Computed values

HSEsol run on corundum-type indium(III) oxide (R-3c), As at the O position (As_O), 1/24 substitution (remark: doubtful) finished: computed largest eigenvalue gap in the neighborhood of the Fermi level = 1.016 eV [lab value: undoped In2O3 (corundum (α), R-3c): optical gap 3.7 eV]
DD-r²SCANH run on AlIn5As6 (C2), neutral antisite As on the In sublattice (As_In) (site 4 of 5), supercell of 36 atoms finished: computed energy separation between the highest filled and lowest empty states = 0.181 eV
DFT-HSE06 run on Ni4TiZr3Ge4 (P-43m) finished: bulk elastic modulus = 154 GPa
DFT-r2SCAN run on CoMo5Ta6 (Immm), (001) surface, film thickness 13.5 Å finished: mean nearest-neighbour (NN) spacing = 2.699 Å, slab thickness d between the centres of the outermost atoms = 11.27 Å, smallest interatomic separation = 2.635 Å
HSE06+D3 run on PtHf2Se3Te3 (Cm) finished: mean atomic volume = 26.6 Å3/atom
DFT-PBEsol run on Pd2SrP4, (100)-oriented film, ca. 10 Å thick, in the ordered crystal's own setting, outermost P sites occupied by As finished: N(E) within ~0.2 eV of EF = 0.187 states/eV per atom
DFT-PBEsol run on Na6FeS4 (P63mc) finished: cell length a = 8.842 Å, unit cell dimension c = 6.844 Å [lab value: a = 8.95, c = 6.91 Å]
DFT-HSE06 run on orthorhombic yttrium nickelate perovskite finished: magnetic moment per atom = 0.20 Bohr magnetons per atom
DFT-PBEsol run on In6NPSb4 (Pmm2), neutral In vacancy (next to 2 N), 24-atom cell finished: N(E) within ~0.4 eV of EF = 0.312 states/eV per atom
DFT-PBEsol run on ScSbSe2Te, 2D sheet (remark: doubtful) finished: EA = 3.92 eV
DFT-HSE06 run on Cr7Nb6 (R-3m), (10-11) surface, film thickness 12.5 Å finished: workfunction = 3.83 eV
PET-OMat-S (machine-learned potential) run on Zn3Cd3S4Te2 (P3m1), Cl at the Te position (Cl_Te) (site 2 of 2), 1/8 substitution finished: substitutional energy = -0.54 eV
DFT-PBEsol run on Ti3ZrSi4O16 (C2) (remark: doubtful: it relaxed to a cell whose proportions differ from the given one's by over 8%) finished: computed bandgap = 2.50 eV
PET-OMat-S (machine-learned potential) run on Co3WTi4 (P4/mmm), Zr at the Ti position (Zr_Ti) (next to 4 Co, 6 Ti and 4 W), 1/16 substitution finished: substitutional energy = 0.58 eV
DFT-r2SCAN run on Al6Cu4NiRu (P4mm), neutral missing Al atom (v_Al) (site 6 of 6), supercell of 48 atoms finished: mean outward relaxation of the nearest neighbours around the defect = -0.023 Å, maximum host-atom displacement Δr_max = 0.174 Å
DFT (LDA) run on FeCoGaSi (F-43m), neutral Ga-on-Fe antisite, 32-atom cell, from the pure elements (remark: doubtful: it includes the strain energy of another functional's geometry) finished: E_form = 2.67 eV